Within HSE06@PBE, vacancy-ordered double perovskite K$_{2}$PtBr$_{6}$ (+3% (001) biaxial strain, out-of-plane dimension fixed) is found to have a calculated band gap of 1.96 eV.